Calculated properties

formula  symmetry  functional  remark  heat of formation [eV per atom]  experiment
YRu2Zn3  P6/mmm  vdW-DF-cx  -  -0.22  -
monoclinic Cu2CdGeS3Te  Cm  HSE06  -  -0.44  -
tetragonal KLiWO4  I-4  RPA@r²SCAN  doubtful: it includes the strain energy of another functional's geometry  -2.28  -
orthorhombic Ba2CdO3  Pnma  BLYP  -  -2.40  -
tetragonal Cu3Sc3SiSe8  P-4  PET-MAD-S 1.6 (machine-learned potential)  -  -1.00  -
trigonal In6NP4As  P3m1  PBEsol  -  -0.07  -
ReSTe  Cm  r²SCAN+rVV10  -  -0.21  -
orthorhombic Pt5Al6  Immm  r2SCAN  -  -0.99  -
SnSeS  P2/m  PBEsol  -  -0.22  -
monoclinic AgAlPbS4  C2  PET-OMAD-S (machine-learned potential)  -  -0.40  -
orthorhombic TaIrSi  Pnma  MS1  -  -0.75  -
orthorhombic LuInTe3  Cmc21  rev-vdW-DF2  -  -0.77  -
cubic ZrPd2Ga  Fm-3m  PBEsol  -  -0.76  -
monoclinic Al2Si2O7  P21/c  r2SCAN  -  -3.17  Al2Si2O7 (metakaolinite): formation enthalpy = -792.7 kcal/mol (298 K)
rhombohedral Y6IrO12  R-3  N12  doubtful: it includes the strain energy of another functional's geometry  -2.95  -
hexagonal Nb4B2SnSe  P-6m2  RPA@r²SCAN  -  -0.68  -
tetragonal ScAuSn5  P4/mmm  N12  -  -0.22  -
monoclinic MgGaAlS3Se  Cc  SOGGA  -  -0.91  -
tetragonal MgPd5Cd2  I4/mmm  MS1  -  -0.44  -
rhombohedral Pb2CdSnTe4  R3m  SCAN  doubtful: it includes the strain energy of another functional's geometry  -0.33  -
orthorhombic GaB3N3P  Amm2  vdW-DF3-opt2  -  -0.43  -
trigonal CdHgZnSe3  P3m1  MACE-MPA-0 (machine-learned potential)  -  -0.50  -
orthorhombic C6H4FN3  Fdd2  r²SCAN+D3(BJ)  -  0.08  -
tetragonal RbMg2Zn2As3  P-4m2  r2SCAN  -  -0.62  -